Calculations on Mo2MgO4 [I-4m2] with r²SCAN yield a formation energy per atom of -2.10 eV per atom. With r²SCAN+rVV10, we obtain for Cu2Se3 [P2/m] a formation energy per atom of -0.15 eV per atom. Calculations on Ga4CuY [Cmcm] with r²SCAN yield a formation energy per atom of -0.41 eV per atom. With r²SCAN, we obtain for Mn3InAl5 [P4/nmm] a formation energy per atom of -0.22 eV per atom. With r²SCAN, we obtain for TiIrO4 [P21/c] a formation energy per atom of -2.12 eV per atom. With PBEsol, we obtain for PdVSi [Pnma] a formation energy per atom of -0.56 eV per atom. With r²SCAN, we obtain for Y2Sr2CP2 [P6_3/mmc] a formation energy per atom of -0.92 eV per atom. With r²SCAN, we obtain for Nb10C7 [C2/m] a formation energy per atom of -0.61 eV per atom. With r²SCAN, we obtain for dichromium phosphide (Cr2P) [Pnma] a formation energy per atom of -0.38 eV per atom. With rev-vdW-DF2, we obtain for SnPtSe3 [Pnma] a formation energy per atom of -0.38 eV per atom. Calculations on MgSn5N4 [P2/m] with r²SCAN+rVV10 yield a formation energy per atom of -0.10 eV per atom. With r²SCAN+rVV10, we obtain for Ru2VO7 [Pnma] a formation energy per atom of -1.58 eV per atom.